Simulation summary

At the HSE level, tetragonal K<sub>3</sub>AlF<sub>6</sub> (space group No. 87) shows a formation energy of -3.29 eV per atom. Measurements on K3AlF6 (I41/a) find a formation enthalpy of -795 kcal/mol (298 K).
At the r2SCAN+rVV10 level, Ti5Al2C3 (space group R-3m) (-1% biaxial strain in the (11-20) plane) shows a theoretical band gap of 0.00 eV.